{"compound": "AuCu", "space_group": "Pm-3m", "system": "biaxially strained by +2.4% in the (001) plane", "method": "PBEsol", "DOS near E_F (about ±0.2 eV) [states/eV per atom]": 0.305, "mean Fermi velocity ⟨v_F⟩ [10⁵ m/s]": 10.51, "mean biaxial stress (tension positive) [GPa]": -0.059}